First-principles data

crystal, system, theory, remark, result
clean W(110), "reaction Mo(MeCp)(CO)2(NO) → Mo(MeCp)(CO)(NO)* + CO* (Mo(MeCp)(CO)2(NO) = dicarbonyl(methylcyclopentadienyl)(nitrosyl)molybdenum) at a full inhibitor layer of (dimethylamino)trimethylsilane (bound by SiMe3(NMe2) → SiC5H14N* + ½ H2; 2.0 per nm²), cell footprint 1.48 nm², gas pressure set to 10 Pa", transition-state theory on optB88-vdW//r2SCAN+rVV10, "not checked against measurements; from a constrained structure, not a true saddle; the inhibitors move aside, over an unknown barrier; the top may be a constrained point on the way into the layer; with estimated vibrations", "Arrhenius activation energy of the reaction from the adsorbed state at 250 °C 0.77 eV; common logarithm of the forward reaction rate coefficient (per second, from the adsorbed state) at 250 °C 4.6; log10 of the reaction probability at 250 °C -6.9"
clean Ru(0001), "reaction Ru(tmm)(CO)3 → Ru(tmm)(CO)2* + CO* (Ru(tmm)(CO)3 = tricarbonyl(trimethylenemethane)ruthenium) at a full inhibitor layer of pentanenitrile (bound by BuCN → C5H8N* + ½ H2; 2.5 per nm²), cell footprint 1.57 nm², gas pressure set to 10 Pa", transition-state theory on optB88-vdW//r2SCAN+rVV10, "not checked against measurements; from a constrained structure, not a true saddle; the inhibitors move aside, over an unknown barrier; the top may be a constrained point on the way into the layer; with estimated vibrations", "Arrhenius activation energy of the reaction from the adsorbed state at 250 °C 1.31 eV; common logarithm of the forward reaction rate coefficient (per second, from the adsorbed state) at 250 °C 0.2; base-10 logarithm of the reverse rate coefficient in s⁻¹ at 250 °C 2.9; log10 of the site-normalized forward reaction rate in s⁻¹ at 250 °C, treating the reaction as irreversible -6.1"
amorphous SiO₂ with 4.1 OH/nm², "reaction O-H* + HfCl4 → O-HfCl3* + HCl at a full inhibitor layer of butyltrihydroxysilane (bound by Si(nBu)(OH)3 + H* → SiC4H11O2* + H2O; 2.8 per nm²), less one molecule per cell,, cell footprint 1.45 nm², gas pressure set to 10 Pa", transition-state theory on HSE06-D3(BJ)//r2SCAN+rVV10, not checked against measurements; one patch of a glass that a learned potential made; the slab has a lower form; the top may be a constrained point on the way into the layer; with estimated vibrations, "Arrhenius activation energy of the reaction from the adsorbed state at 250 °C 0.63 eV; common logarithm of the forward reaction rate coefficient (per second, from the adsorbed state) at 250 °C 7.0; base-10 logarithm of the reverse rate coefficient in s⁻¹ at 250 °C 8.2; log10 of the reaction probability at 250 °C 0.0"
amorphous Al₂O₃ with 7.2 OH/nm², "reaction [C2H3O2]* + Ru(tmm)(CO)3 → [C2H3O2]Ru(tmm)(CO)2* + CO (Ru(tmm)(CO)3 = tricarbonyl(trimethylenemethane)ruthenium) at a full inhibitor layer of acetic acid (bound by AcOH + OH* → C2H3O2* + H2O; 5.4 per nm²), cell footprint 1.11 nm², gas pressure set to 10 Pa", transition-state theory on ωB97M-V//r2SCAN+rVV10, not checked against measurements; an unconfirmed saddle; one patch of a glass that a learned potential made; the reference layer relaxed to a lower form; the slab has a lower form; with estimated vibrations, "Arrhenius activation energy of the reaction from the adsorbed state at 250 °C 1.52 eV; common logarithm of the forward reaction rate coefficient (per second, from the adsorbed state) at 250 °C -2.7; base-10 logarithm of the reverse rate coefficient in s⁻¹ at 250 °C 5.6; log10 of the reaction probability at 250 °C -15.6"
"H/O/TiN(111) with a full O layer on the next-layer N sites and an H:O ratio of 1:3, H sitting on O", "reaction O-H* + Ru(EtCp)2 → O-Ru(EtCp)* + EtCpH (Ru(EtCp)2 = bis(ethylcyclopentadienyl)ruthenium), cell footprint 0.93 nm², gas pressure set to 10 Pa", transition-state theory on r2SCAN+rVV10, this method missed its lab check on sticking probabilities; a higher saddle may lie on the way; crowded by its periodic images; the path was followed in a higher electronic state; the saddle covers only part of the step, "Arrhenius activation energy of the reaction from the adsorbed state at 250 °C 2.19 eV; log10 A (s⁻¹), reaction from the adsorbed state, 250 °C 13.0; common logarithm of the forward reaction rate coefficient (per second, from the adsorbed state) at 250 °C -8.1; base-10 logarithm of the reverse rate coefficient in s⁻¹ at 250 °C 9.6; log10 of the reaction probability at 250 °C -14.3"
amorphous HfO₂ with 6.7 OH/nm², "reaction [C4H10O3P]H* + HfCl4 → [C4H10O3P]HfCl3* + HCl at a full inhibitor layer of butylphosphonic acid (bound by BuPO3H2 + OH* → PC4H10O3* + H2O; 3.3 per nm²), cell footprint 1.19 nm², gas pressure set to 10 Pa", transition-state theory on r2SCAN+rVV10, not checked against measurements; an unconfirmed saddle; one patch of a glass that a learned potential made; with estimated vibrations, "Arrhenius activation energy of the reaction from the adsorbed state at 250 °C 0.52 eV; log10 A (s⁻¹), reaction from the adsorbed state, 250 °C 13.1; common logarithm of the forward reaction rate coefficient (per second, from the adsorbed state) at 250 °C 8.1; base-10 logarithm of the reverse rate coefficient in s⁻¹ at 250 °C 11.7; log10 of the reaction probability at 250 °C 0.0"
bare Cu(111), "reaction Ru(EtCp)2 → C14H17Ru* + H* (by C-H scission; Ru(EtCp)2 = bis(ethylcyclopentadienyl)ruthenium) at a full inhibitor layer of ethanethiol (bound by EtSH → C2H5S* + ½ H2; 6.1 per nm²), less one molecule per cell,, 1.48 nm² cell, gas at 10 Pa", transition-state theory on rev-vdW-DF2//r2SCAN+rVV10, not checked against measurements; with estimated vibrations, "Arrhenius activation energy of the reaction from the adsorbed state at 250 °C 1.48 eV; common logarithm of the forward reaction rate coefficient (per second, from the adsorbed state) at 250 °C -0.4; base-10 logarithm of the reverse rate coefficient in s⁻¹ at 250 °C 8.9; log10 of the reaction probability at 250 °C -13.2"
bare C54-TiSi2(001), "reaction [C5H7O2]* + Ru(tmm)(CO)3 → [C5H7O2]Ru(tmm)(CO)2* + CO (Ru(tmm)(CO)3 = tricarbonyl(trimethylenemethane)ruthenium) at a full inhibitor layer of acetylacetone (enol) (bound by Hacac → C5H7O2* + H*; 2.6 per nm²), 1.57 nm² cell, gas at 10 Pa", transition-state theory on rev-vdW-DF2//r2SCAN+rVV10, "not checked against measurements; a higher saddle may lie on the way; from a constrained structure, not a true saddle; the slab has a lower form; with estimated vibrations", "Arrhenius activation energy of the reaction from the adsorbed state at 250 °C 2.78 eV; common logarithm of the forward reaction rate coefficient (per second, from the adsorbed state) at 250 °C -15.3; log10 of the reaction probability at 250 °C -28.9"
Cu2O(100) with 5.6 bridging OH per nm² (a model of copper's native oxide), "reaction O-H* + Hf(NMe2)4 → O-Hf(NMe2)3* + HNMe2 (Hf(NMe2)4 = tetrakis(dimethylamido)hafnium) at a full inhibitor layer of ethanol (bound by EtOH + OH* → C2H5O* + H2O; 5.6 per nm²), less one molecule per cell,, 1.43 nm² cell, gas at 10 Pa", transition-state theory on r2SCAN+rVV10, not checked against measurements; with estimated vibrations, "Arrhenius activation energy of the reaction from the adsorbed state at 250 °C 0.93 eV; log10 A (s⁻¹), reaction from the adsorbed state, 250 °C 8.8; common logarithm of the forward reaction rate coefficient (per second, from the adsorbed state) at 250 °C -0.1; base-10 logarithm of the reverse rate coefficient in s⁻¹ at 250 °C 6.5; log10 of the reaction probability at 250 °C -13.8"
"amorphous Si₂N₂O (1.7 NH₂/nm², 3.4 OH/nm², 3.4 NH/nm²)", "reaction AsH3 → AsH2* + H* (with the H going to the surface's N or O, opening one of the surface's Si-N bonds), cell footprint 1.18 nm², gas pressure set to 10 Pa", transition-state theory on HSE06-D3(BJ)//r2SCAN+rVV10, r2SCAN+rVV10 missed its lab check on sticking probabilities; its edge-sharing tetrahedra may be unusually reactive; one patch of a glass that a learned potential made; the slab has a lower form, "Arrhenius activation energy of the reaction from the adsorbed state at 250 °C 1.80 eV; common logarithm of the forward reaction rate coefficient (per second, from the adsorbed state) at 250 °C -5.9; base-10 logarithm of the reverse rate coefficient in s⁻¹ at 250 °C -2.8; log10 of the site-normalized forward reaction rate in s⁻¹ at 250 °C, treating the reaction as irreversible -13.5"
a-Si₃N₄ with 4.3 NH₂/nm² and 4.3 NH/nm², "reaction [C5HF6O2]* + RuO4 → [C5HF6O2]O2RuO2* at a full inhibitor layer of hexafluoroacetylacetone (enol) (bound by Hhfac + NH2* → C5HO2F6* + NH3; 1.7 per nm²), cell footprint 1.16 nm², gas pressure set to 10 Pa", transition-state theory on rev-vdW-DF2//r2SCAN+rVV10, not checked against measurements; its edge-sharing tetrahedra may be unusually reactive; one patch of a glass that a learned potential made; the slab has a lower form; with estimated vibrations, "Arrhenius activation energy of the reaction from the adsorbed state at 250 °C 0.44 eV; common logarithm of the forward reaction rate coefficient (per second, from the adsorbed state) at 250 °C 7.6; log10 of the site-normalized forward reaction rate in s⁻¹ at 250 °C, treating the reaction as irreversible -1.2"
Si(100) (2×1) reconstructed surface with every dimer atom capped by one H, "reaction Si-H* + Si(nPr)(OMe)3 → Si-OMe* + SiH(nPr)(OMe)2 (Si(nPr)(OMe)3 = trimethoxy(propyl)silane), cell footprint 1.18 nm², gas pressure set to 10 Pa", transition-state theory on optB88-vdW//r2SCAN+rVV10, r2SCAN+rVV10 missed its lab check on sticking probabilities, "Arrhenius activation energy of the reaction from the adsorbed state at 250 °C 1.32 eV; common logarithm of the forward reaction rate coefficient (per second, from the adsorbed state) at 250 °C -3.1; base-10 logarithm of the reverse rate coefficient in s⁻¹ at 250 °C 0.8; log10 of the reaction probability at 250 °C -15.2"
bare Mo(110), "reaction Mo(C6H6)2 → C12H11Mo* + H* (by C-H scission) at a full inhibitor layer of acetylacetone (enol) (bound by Hacac → C5H7O2* + ½ H2; 3.3 per nm²), less one molecule per cell,, 1.54 nm² cell, gas at 10 Pa", transition-state theory on rev-vdW-DF2//r2SCAN+rVV10, "not checked against measurements; a spectator ligand has slipped on or left its metal; a structure isn't fully relaxed; from a constrained structure, not a true saddle; with estimated vibrations", "Arrhenius activation energy of the reaction from the adsorbed state at 250 °C 2.17 eV; common logarithm of the forward reaction rate coefficient (per second, from the adsorbed state) at 250 °C -9.2; base-10 logarithm of the reverse rate coefficient in s⁻¹ at 250 °C -0.8; log10 of the reaction probability at 250 °C -20.1"
adsorbate-free Ge(100) with p(2×2) dimer buckling, "reaction SiH3Cl → SiH3* + Cl*, cell footprint 1.28 nm², gas pressure set to 10 Pa", transition-state theory on r2SCAN+rVV10, this method missed its lab check on sticking probabilities; a lower path may exist, "Arrhenius activation energy of the reaction from the adsorbed state at 250 °C 0.25 eV; log10 A (s⁻¹), reaction from the adsorbed state, 250 °C 11.4; common logarithm of the forward reaction rate coefficient (per second, from the adsorbed state) at 250 °C 9.0; base-10 logarithm of the reverse rate coefficient in s⁻¹ at 250 °C 0.2; log10 of the site-normalized forward reaction rate in s⁻¹ at 250 °C, treating the reaction as irreversible 1.6"
amorphous InGaZnO4 with 6.9 OH per nm², "reaction [C4H9S]* + HfCl4 → Cl* + [C4H9S]HfCl3 at a full inhibitor layer of butanethiol (bound by BuSH + OH* → C4H9S* + H2O; 5.2 per nm²), 1.16 nm² cell, gas at 10 Pa", transition-state theory on r2SCAN+rVV10, "not checked against measurements; from a constrained structure, not a true saddle; one patch of a glass that a learned potential made; the slab has a lower form; with estimated vibrations", "Arrhenius activation energy of the reaction from the adsorbed state at 250 °C 0.30 eV; log10 A (s⁻¹), reaction from the adsorbed state, 250 °C 13.1; common logarithm of the forward reaction rate coefficient (per second, from the adsorbed state) at 250 °C 10.2; log10 of the reaction probability at 250 °C -3.9"
"amorphous MoO₃ with an OH density of 4.1 nm⁻², as a model of native Mo oxide", "reaction O-H* + HfCl4 → O-HfCl3* + HCl, cell footprint 1.46 nm², gas pressure set to 10 Pa", transition-state theory on ωB97M-V//r2SCAN+rVV10, r2SCAN+rVV10 missed its lab check on sticking probabilities; one patch of a glass that a learned potential made, "Arrhenius activation energy of the reaction from the adsorbed state at 250 °C 0.53 eV; common logarithm of the forward reaction rate coefficient (per second, from the adsorbed state) at 250 °C 7.5; base-10 logarithm of the reverse rate coefficient in s⁻¹ at 250 °C 10.6; log10 of the reaction probability at 250 °C -0.6"